Computed values

NiMnO(BO₃) [#7]
functional: r²SCAN+U
magnetic moment per atom: 0.0 μB per atom

Cs₂Pd(N₃)₄ (cesium tetraazidopalladate(II)) [#14]
functional: r²SCAN shifted to the HSE06 gap
optical absorption edge at 1 μm⁻¹ (direct transitions only): 3.13 eV
calculated energy difference ΔE (absorption onset minus band gap): 0.13 eV
optical absorption edge at 10 μm⁻¹ (direct transitions only): 3.93 eV
direct contribution to the absorption coefficient at 589 nm: 0.00 per μm
η_max of an ideal 0.5 μm thick solar cell (direct transitions only): 1.5 %